DFT results

cesium copper vanadium sulfide (Cs2CuVS4) (Fddd, #70), compare: mixture by RPBE against the same mixture => RPBE energy relative to the mixture of competing phases -30 meV/atom
B2 NiAl (Pm-3m), compare: mixture by RPBE against the same mixture => RPBE energy relative to the mixture of competing phases -51 meV/atom
Bi2Ge3Te6 (R-3m, #166), compare: mixture by RPBE against the same mixture => RPBE energy relative to the mixture of competing phases 53 meV/atom
eta-CNi3W3, compare: mixture by RPBE against the same mixture => RPBE energy relative to the mixture of competing phases 66 meV/atom